Computed values

| crystal | system | functional | remark | result |
|---|---|---|---|---|
| clean monoclinic WO₃(001) | ordered monolayer of the sulfonic acid C6H6O3S (R-SO3H → RSO3* + H*, R = phenyl, H* on a surface anion), molecules packed at 3.69 per nm², 2 to a cell | r2SCAN+rVV10 on rev-vdW-DF2 geometries | not checked against measurements; protons moved, so the layer isn't quite the equation's product | ΔE_rxn per molecule (vs uncoated surface + gas, negative if favourable) -1.69 eV |
| bare Cu(111) surface | ordered monolayer of the thiol C2H6S (R-SH → RS* + ½ H2, R = ethyl), molecules packed at 3.64 per nm², 1 to a cell | rev-vdW-DF2 | not checked against measurements; without the metal adatoms that real thiolates bind | ΔE_rxn per molecule (vs uncoated surface + gas, negative if favourable) -1.18 eV; SAM formation energy per area vs the unfunctionalized surface and gas-phase precursor (favorable when negative) -4.3 eV/nm² |
| clean monoclinic HfO₂(001) | ordered monolayer of the amine C8H19N (R-NH2 → RNH2*, R = octyl), molecules packed at 3.79 per nm², 1 to a cell | optB88-vdW on rev-vdW-DF2 geometries | not checked against measurements | ΔE_rxn per molecule (vs uncoated surface + gas, negative if favourable) -2.48 eV |
| 2×1 reconstruction of Si(100) with one H at each end of every dimer | ordered monolayer of the alkene C10H20 (Si-H* + R-CH=CH2 → Si-CH2CH2R*, R = octyl), molecules packed at 3.38 per nm², 2 to a cell | r2SCAN+rVV10 on rev-vdW-DF2 geometries | not checked against measurements | ΔE_rxn per molecule (vs uncoated surface + gas, negative if favourable) -2.13 eV |
| bare W(110) surface | ordered monolayer of the thiol C10H5F17S (R-SH → RS* + ½ H2, R = 1H,1H,2H,2H-perfluorodecyl), molecules packed at 2.36 per nm², 1 to a cell | rev-vdW-DF2 | not checked against measurements | ΔE_rxn per molecule (vs uncoated surface + gas, negative if favourable) -3.14 eV; SAM formation energy per area vs the unfunctionalized surface and gas-phase precursor (favorable when negative) -7.4 eV/nm²; bare-surface work function Φ_0 5.07 eV |
| hydroxylated α-Al2O3(0001), with 15.3 bridging OH per nm² | ordered monolayer of the silanetriol C8H20O3Si (O-H* + R-Si(OH)3 → O-Si(OH)2R* + H2O, R = octyl), 3.41 molecules per nm², 2 per cell | r2SCAN+rVV10 on rev-vdW-DF2 geometries | not checked against measurements; the silanes aren't cross-linked | ΔE_rxn per molecule (vs uncoated surface + gas, negative if favourable) -1.00 eV |
| bare Au(111) | ordered monolayer of the phosphonic acid C12H27O3P (R-PO(OH)2 → RPO3H* + ½ H2, R = dodecyl), 4.58 molecules per nm², 1 per cell | r2SCAN+rVV10 on rev-vdW-DF2 geometries | not checked against measurements; without the herringbone reconstruction | ΔE_rxn per molecule (vs uncoated surface + gas, negative if favourable) -1.56 eV; bare-surface work function Φ_0 5.25 eV |
| bare Mo(110) surface | ordered monolayer of the phosphonic acid C18H39O3P (R-PO(OH)2 → RPO3H* + ½ H2, R = octadecyl), molecules packed at 4.09 per nm², 2 to a cell | BEEF-vdW on rev-vdW-DF2 geometries | not checked against measurements | ΔE_rxn per molecule (vs uncoated surface + gas, negative if favourable) -3.27 eV; bare-surface work function Φ_0 4.80 eV |
| bare (101)-oriented anatase TiO₂ substrate | ordered monolayer of the thiol C11H22S (R-SH → RS* + H*, R = undec-10-enyl, H* on a surface anion), molecules packed at 5.17 per nm², 2 to a cell | rev-vdW-DF2 | not checked against measurements; protons moved, so the layer isn't quite the equation's product | ΔE_rxn per molecule (vs uncoated surface + gas, negative if favourable) -1.51 eV; SAM formation energy per area vs the unfunctionalized surface and gas-phase precursor (favorable when negative) -7.8 eV/nm² |
| clean TiN(100) | ordered monolayer of the phosphonic acid C6H7O3P (R-PO(OH)2 → RPO3* + H2, R = phenyl), molecules packed at 4.48 per nm², 2 to a cell | rev-vdW-DF2 | not checked against measurements | ΔE_rxn per molecule (vs uncoated surface + gas, negative if favourable) -2.93 eV; SAM formation energy per area vs the unfunctionalized surface and gas-phase precursor (favorable when negative) -13.1 eV/nm²; bare-surface work function Φ_0 3.18 eV |
| OH-terminated α-cristobalite SiO₂(101) (single silanols, 4.9 nm⁻²) | ordered monolayer of the silanetriol C11H24O3Si (O-H* + R-Si(OH)3 → O-Si(OH)2R* + H2O, R = undec-10-enyl), molecules packed at 2.45 per nm², 1 to a cell | r2SCAN+rVV10 on rev-vdW-DF2 geometries | not checked against measurements; the silanes aren't cross-linked | ΔE_rxn per molecule (vs uncoated surface + gas, negative if favourable) -1.55 eV |
| bare Ru(0001) surface | ordered monolayer of the phosphonic acid C6H7O3P (R-PO(OH)2 → RPO3* + H2, R = phenyl), molecules packed at 3.97 per nm², 2 to a cell | rev-vdW-DF2 | not checked against measurements | ΔE_rxn per molecule (vs uncoated surface + gas, negative if favourable) -2.32 eV; SAM formation energy per area vs the unfunctionalized surface and gas-phase precursor (favorable when negative) -9.2 eV/nm²; bare-surface work function Φ_0 5.34 eV |